Simulation summary

Calculations on P4/mmm TiAl(001) on F-43m GaSb(100) with r²SCAN+rVV10 with HSE06 band edges (remark: this method failed a lab check: a barrier's change between two metals on one substrate) yield an electron barrier height of 0.31 eV and a hole barrier height of 0.31 eV.